4H-SiC (P63mc), Sb on C's site, 4H polytype, hexagonal (h) C site, neutral, 1 unpaired electron by r2SCAN meta-GGA → radial distance R of the 2 nearest Si atoms from Sb 2.31 angstrom, force constant k of the Sb–Si stretch (2 nearest Si atoms) 17.5 eV/Å², separation between antimony and its 3rd closest neighbouring silicon atom 2.33 angstrom, Sb–Si bond-stretching force constant k (3rd closest Si atom) 16.5 eV/Å², 4th shortest Sb–Si interatomic distance 2.35 angstrom, spring constant along the line from antimony to the 4th closest silicon atom 14.1 eV/Å²